- amorphous Hf2Si2O5N2, reaction Si-O + HF → Si-F + H-O of one molecule with one Si-O bond, at one 1.68 Å bond picked as typical, with the attacked Si bonded to 2 O and 2 N, and the leaving O to 1 Si and 2 Hf at angles of 92° and 127° to the bond: r²SCAN+rVV10 (remark: this method missed its lab check on reaction energies; a learned potential made the glass; other bonds change too; the search is unsure in glasses with a metal; the attacked bond doesn't fully break) reaction energy (from the free gas and the empty glass, negative if favourable) -0.31 eV